formula  symmetry  system  method  result
ScTiMo<sub>4</sub>  F-43m, #216  -  SOGGA  electronic density of states near the Fermi level (within about 0.2 eV) 0.758 states/eV per atom
CsLiZnF<sub>6</sub>  P312, #149  shear strain of +3% between the [11-20] and [1-100] directions  r²SCAN  electronic density of states near the Fermi level (within about 0.2 eV) 1.111 states/eV per atom; E<sub>strain</sub> 0.333 meV per atom; τ 0.236 GPa
W6MoRh  Cmmm  -  r2SCAN+SOC  electronic density of states near the Fermi level (within about 0.2 eV) 0.886 states/eV per atom
MoAu3  P63/mmc  on the lattice of MoIr3  r²SCAN  electronic density of states near the Fermi level (within about 0.2 eV) 0.864 states/eV per atom